[ωB97M-V/SMD//B3LYP-D4] Si–N bond scission by NH4⁺/HF2⁻ in water for the Si(NHSiH3)(NH2)2-NH2 cluster model of silicon nitride, 3 further explicit waters, etchant at 1 mol/L, its parts already together, associative path (remark: this method missed its lab check; ωB97M-V's Si-N barriers are far below those from measured etch rates): contribution of the gas-phase electronic energy to Δ‡G at T = 25 °C = 42.7 kJ/mol, implicit solvation contribution to the free energy barrier at 25 °C = -8.9 kJ/mol, zero-point correction to the Gibbs free energy barrier at 25 °C = -8.2 kJ/mol, thermal enthalpy term ΔH‡_therm of the Gibbs energy of activation at 25 °C = 0.9 kJ/mol, entropic component of the activation free energy (−TΔS, 25 °C) = -1.4 kJ/mol
[r2SCAN ΔSCF on HSE06 geometries] amorphous Al2O3 on amorphous InGaZnO4, O atom (bonded to 1 Al at 1.80 Å, 1 Ga at 1.83 Å and 1 In at 2.14 Å; 2.6 Å from the defect's centre; 0.4 Å into the amorphous Al2O3 from the interface) at an O vacancy with added F (charge +1; 2.3 Å into the amorphous Al2O3 from the interface) in a stack (remark: atoms' shifts narrowly missed their lab check; one small model of the interface): ΔBE(O 1s) vs. the interior mean of defect-free amorphous Al2O3 = 0.24 eV
[B3LYP-D4/C-PCM] Si–N bond scission by N(CH3)4⁺/OH⁻ in water for the Si(NH2)(OH)2-NHSiH3 cluster model of silicon nitride, 3 further explicit waters, etchant at 1 mol/L, its parts already together, associative path (remark: this method missed its lab check; probably overstates the barrier, as another protonated group would leave first; ωB97M-V's Si-N barriers are far below those from measured etch rates): Gibbs energy change at 25 °C on going from the structure at the foot of the ωB97M-V barrier to the one at its top = 56.1 kJ/mol
[HISS] regular Hf-O bond near the interface of orthorhombic Hf0.5Zr0.5O2(100) on amorphous Al2O3, 0.0 Å into the amorphous Al2O3 from interface 1, total charge 0, reaction: among the atoms of Hf-O + H2O, a step that breaks Al-O, Al-O, Al-O and O-H and forms Zr-O, Hf-O, Al-O, Al-O, Al-O and O-H (remark: one path at one site in one model; a more direct path may be much lower; more than one step, with one saddle converged; not checked against measurements): apparent activation energy relative to the separated neutral site and gas-phase H2O = 1.08 eV
[r²SCAN] CoSi2(111) (Si-terminated)/WC-type TaN(0001) (Ta-terminated) CSL interface with Al in place of Co, substituting for Co 1.1 Å from the interface plane, one solute atom per 0.86 nm², matched at 7:12 surface cells, rotated by 10.9°, TaN strained by -2.2% and -2.2% (remark: not checked against measurements; an idealized interface, with no sites tried inside the TaN): segregation energy from substitutional solution in the CoSi2 bulk (negative when the solute is bound) = -0.49 eV
[RPBE] tungsten silicide (WSi2) in I4/mmm, off-center B on W's site (remark: not checked against measurements; only metastable, as the same atoms are lower as a pair): formation energy relative to the most stable B site in the extreme Si-rich limit, where a native defect has zero formation energy = 0.36 eV
[r2SCAN-D4/SMD//B3LYP-D4] rupture of the Al-N linkage in the AlCl2(H2O)-NHAl(OH)2(H2O) cluster (a model of AlN) by H2O2 with its O-O bond intact, in water, 3 further explicit waters, etchant at 1 mol/L, an alternative to the lowest path found, a path on which the metal first binds the new group (remark: this method missed its lab check; the metal has fewer neighbors than in many solids, so may react far more easily than its film; the metal may hold too few waters; ωB97M-V's barriers on metals are below measured ones; forms with a further bridge, which can be much lower, were left out): ΔG‡ at 25 °C (maximum rise in G from the reactants or any prior minimum) = 76.6 kJ/mol
[rev-vdW-DF2//r2SCAN+rVV10] fluorinated α-Al2O3(0001), θ(F) = 10.2 nm⁻², reaction Al* + F* + Hacnac(g) → Al(acnac)* + HF(g) (acnac = 4-iminopent-2-en-2-olate) at a top Al atom (originally bonded to 3 F and 3 O), in a rebuilt form of the surface, 1.37 nm² cell (remark: not checked against measurements; the surface has many rebuilt forms, and lower ones may exist): energy change on ligand uptake = -1.71 eV
[rev-vdW-DF2] bare GaN(10-10) surface, ordered monolayer of the thiol C11H25NS (R-SH → RS* + H*, R = 11-aminoundecyl, H* on a surface anion), 2.43 molecules per nm², 2 per cell: gauche defect count of the molecular tails = 0 per cell, mean molecule–substrate bond count = 1.5 per molecule, mean S_ads–Ga_surf bond length = 2.42 Å
[harmonic transition-state theory on RPBE//rev-vdW-DF2] the reaction H2* → 2 H* on Rh(111) precovered with 2.5 Me-amd per nm², 1.57 nm² cell, Me-amd: N,N'-dimethylacetamidinate: log10(k_rev/s⁻¹) at 300 °C, per site at unit coverages = 7.7, log10 of the unblocked reaction probability per gas-surface encounter at 300 °C (no blocking by the layer) = -1.3
[HSE06] monoclinic hafnium dioxide, F_O-Zr_Hf complex, in its lowest form at each charge (remark: the supercell may bias an open shell's anisotropy; not checked against measurements): formation energy relative to the unstrained crystal at -1.5% hydrostatic volume strain, defect charge 0 = 60 meV, formation energy relative to the unstrained crystal at +1.5% hydrostatic volume strain, defect charge 0 = -57 meV, strain-induced shift in formation energy under -2% in-plane biaxial strain on (001), charge state q = 0 = 47 meV, strain-induced shift in formation energy under +2% in-plane biaxial strain on (001), charge state q = 0 = -85 meV, strain-induced shift in formation energy for charge state q = 0, uniaxial stress along [100], ε = -1% = 30 meV, strain-induced shift in formation energy for charge state q = 0, uniaxial stress along [100], ε = +1% = -33 meV
[r²SCAN] amorphous oxide with a metal composition of In:Ga:Zn = 1:2:1, O atom (of a hydroxyl; neighbours Ga at 1.85 Å (which has 4 O), Zn at 2.10 Å (4 O), Zn at 2.23 Å (3 O); H at 1.017 Å; 1.02 Å from the defect) at interstitial H (charge -1; as a hydroxyl; nearest metals Ga at 2.2 Å, Zn at 2.4 Å, Zn at 2.5 Å, Ga at 2.5 Å and Zn at 2.6 Å) (remark: not checked against measurements; a learned potential made the glass; metals trap two of the electrons, and in HSE06 such forms are almost never as stable as charge +1; includes a lasting rearrangement of the glass; without the cell's charged background, about 0.2 eV higher per unit of positive charge; with the core hole its sign may differ): initial-state ΔBE(O 1s) vs. the O mean in the defect-free film = 0.26 eV, O 1s binding energy shift in the initial-state approximation, relative to the same atom without the defect = -0.54 eV
[r²SCAN] wurtzite-structure AlN containing 12.5 at.% lithium and 12.5 at.% phosphorus relative to total cations, stress-free, one quasi-random Al36Li6P6N48 cell, lowest unconstrained path found for polarization reversal in 48 formula units (remark: not checked against measurements): activation barrier for ferroelectric switching = 42.7 meV per formula unit
[PBEsol + Landauer transport] N at the Σ5 (310)[001] symmetric tilt grain boundary in bcc W, interstitial, 1.26 solute atoms per nm² (remark: the same calculation in r2SCAN missed its lab check on pure metals' clean boundaries; may not be converged): additional specific resistance due to the solute = 0.11 fΩ m², areal resistance = 1.14 fΩ m², ⟨R⟩, average electron reflection probability = 52.0 %, specific Landauer conductance (per unit area) = 0.4567 ×10¹⁵ S/m²
[binary-encounter-Bethe (BEB) theory on G0W0 levels//ωB97X-D3(BJ)] gaseous P(iPr)3, name: triisopropylphosphine (remark: not checked against measurements): total electron-impact ionization cross section at 10 eV = 0.518 Å², total electron-impact ionization cross section at 12 eV = 1.46 Å², total electron-impact ionization cross section at 15 eV = 4.73 Å², total electron-impact ionization cross section at 20 eV = 12.0 Å², total electron-impact ionization cross section at 30 eV = 22.3 Å², total electron-impact ionization cross section at 50 eV = 30.1 Å²
[RPBE//rev-vdW-DF2] reaction Ni(acac)2* → Ni(acac)* + acac* on Al/Ni-terminated NiAl(110) precovered with 4.9 C2H5 per nm², 1.64 nm² cell, acac: acetylacetonate (remark: the layer rearranges into a higher form than its reference, and a lower one may exist; getting through the layer probably has a higher barrier; DFT didn't follow the whole path; it binds differently on the clean surface; the clean surface's value is doubtful): difference in gas-referenced transition-state energy between the covered and clean surfaces (covered − clean) = 2.47 eV
[HSE06] hexagonal La2O3 in P-3m1, Y on La's site next to a vacancy of O, charge +1, spin 1/2, on the O site with 6 La at a mean 2.73 Å, about Cs symmetry: combined contribution of all lanthanum atoms to the net spin magnetisation = 0.62 electrons, combined contribution of all oxygen atoms to the net spin magnetisation = 0.28 electrons, combined contribution of all yttrium atoms to the net spin magnetisation = 0.11 electrons
[harmonic transition-state theory on RPBE//rev-vdW-DF2] elementary step SiFI3* → SiFI2* + I* on the Si-terminated (210) surface of HfSi (cell with b < c < a) (remark: an adsorbate has partly split; it probably has a faster way to split; no saddle, as the path falls straight to the products): log10 of the rate constant of the forward reaction in s⁻¹ at 200 °C = 9.6, log10 of the rate constant of the forward reaction in s⁻¹ at 300 °C = 10.0, log10 of the rate constant of the forward reaction in s⁻¹ at 400 °C = 10.3
[r2SCAN ΔSCF on HSE06 geometries] Al2O3/Si(001) interface, O atom (bonded to 2 Si at 1.65 to 1.67 Å with an angle of 146°; 2.0 Å from the defect's centre; 0.1 Å into the Si from the interface) at a Si dangling bond (backed by two Si and one O) with added F (charge 0; 0.2 Å into the Si from the interface) in a stack (remark: atoms' shifts narrowly missed their lab check; one small model of the interface): ΔEB(O 1s) relative to the same atom in the defect-free system = 0.22 eV
[PBE0-D3(BJ)/SMD//B3LYP-D4] H2SO5-induced oxidation in water of the Si–Ge linkage in a Si(GeH3)2(OH)–GeH3 cluster representing SiGe, 3 further explicit waters, etchant at 1 mol/L, its parts already together, multistep oxidation (remark: this method missed its lab check; in ωB97M-V/SMD it lies below a neighboring minimum, so is no barrier from that side): Gibbs energy change at 25 °C on going from the separated reactants to transition state 1 (Si-O formation accompanied by 2 H transfers) = 67.9 kJ/mol
[DD-r2SCAN] zinc blende ZnS, P_S center, net spin 0 μB at charge +3 and 1 μB at charge +2 (remark: it has rearranged away from the named sites; one charge is never the lowest (negative U); one vibration describes it poorly; such values missed their lab check): 1D effective phonon energy ħΩ, charge +3, +3/+2 CCD = 32 meV, Huang-Rhys parameter for charge state +2, from the relaxed geometry of charge state +3 = 100, 1D effective phonon energy ħΩ, charge +2, +3/+2 CCD = 23 meV, spectral width of the emission at T = 0 K (e⁻ capture, initial q = +3) = 0.35 eV
[B3LYP-D4/C-PCM] Int-1 in the hydrolytic cleavage of the Si-N bond of the silicon nitride model Si(NH2)2(OH)-NHSiH3 by water in solution, 6 further explicit waters, in pure water, associative path; at this point: adduct: Si–N distance to the leaving group = 1.741 Å
[HSE06] cubic gallium(III) phosphide, Ru_Ga center, charge -1, spin 1, about C3v symmetry, nucleus: P with 1 Ru at 2.27 Å and 3 Ga at 2.36 to 2.37 Å, 2.27 Å from the atom with the most spin (remark: the ground state is unsure): atomic spin population (Voronoi partitioning) = 0.019 electrons, Ns↑ − Ns↓ in the atom's PAW sphere = -0.004 electrons, local p-channel spin population (PAW-sphere projection) = -0.020 electrons, d-orbital spin population in the atom's PAW sphere = 0.013 electrons
[HSE06] β-gallia, Ca_Ga-V_O complex, charge 0, spin 1/2, on the O site with 3 Ga at a mean 1.91 Å and the Ga site with 6 O at a mean 2.00 Å, about C1 symmetry, nucleus: Ga with 3 O at 1.83 to 1.86 Å, with the most spin (remark: this charge is never the stable one; the isotropic part lacks core polarization): Fermi contact term for ⁶⁹Ga = 2253 MHz, anisotropic part (A∥ − a_iso)/2 of the ⁶⁹Ga hyperfine interaction = 82.2 MHz